CaAu6 (C2/c); DFT-r2SCAN; shortest Au–Au bond length 2.76 angstrom; Ca–Au nearest-neighbor distance 3.13 angstrom
RbNaHfTe3 (C2/c); r2SCAN+rVV10; ⟨q_Bader⟩(Rb) 0.82 e; ⟨q_Bader⟩(Na) 0.84 e; ⟨q_Bader⟩(Hf) 1.83 e; ⟨q_Bader⟩(Te) -1.16 e
Cu8Au2Ga (P-1); DFT-r2SCAN; shortest Cu–Cu bond length 2.51 angstrom; Cu–Ga nearest-neighbor distance 2.57 angstrom; Cu–Au nearest-neighbor distance 2.62 angstrom
BaLaAu2Sn2 (P-3m1); DFT-r2SCAN; volume-normalised absorption cross-section of a small spherical particle in water over 400–700 nm 21 μm²/μm³; volume-normalised absorption cross-section of a small spherical particle in water over 700–1350 nm 5.5 μm²/μm³
Y2In3PuTe6 (C2/m); r2SCAN+rVV10; ΔE_f -1.08 eV per atom
CaCrP2O7 (P2_1/c); r2SCAN+U shifted to the HSE06 gap; refractive index n for 589 nm light polarised normal to (001) 1.65; refractive index for 589 nm light polarised parallel to the a-axis 1.67; refractive index n along [010] at λ = 589 nm 1.67
K2Ni(C4O2S2)2·2H2O (P2_1/c); r2SCAN+rVV10; calculated E_g^dir 1.33 eV
CaCrIrO6 (P-31c); r2SCAN shifted to the HSE06 gap; refractive index extrapolated to infinite wavelength 3.43; electronic dielectric constant 11.8; index of refraction at 589 nm 2.17; birefringence Δn at long wavelengths 2.077; double refraction for 589 nm light 0.990; energy at which direct absorption first reaches 1 per micrometre 1.32 eV
Ti3V3Sn2 (Pmm2); DFT-r2SCAN; total magnetic moment per atom 0.00 μB per atom
Ca2Ag3AlSn4 (P-4m2); DFT-r2SCAN; intensity reflection coefficient at 450 nm 58 %; intensity reflection coefficient at 550 nm 51 %; intensity reflection coefficient at 633 nm 47 %; intensity reflection coefficient at 650 nm 48 %
Ba2NiH4 (C2/c); DFT-r2SCAN; Ni-site V_zz -2.19 ×10²¹ V/m²; nickel electric field gradient (EFG) asymmetry parameter 0.17; abs(C_Q) for Ni 8.56 MHz; max. NQR freq. (Ni) 4.30 MHz
C5H11NO5 (Cc); r2SCAN+rVV10 shifted to the HSE06 gap; refractive index n along [010] at λ = 589 nm 1.57; refractive index at 589 nm in a direction 20° from the a axis 1.58; index of refraction at 589 nm for light polarized 43° from the c-axis 1.60